First-principles data

rev-vdW-DF2 run on CH₂C(C)CCCH on Ru(101̄5) (remark: this method missed its lab check) finished: formation energy (against CH4(g) and H2(g)) = 5.79 eV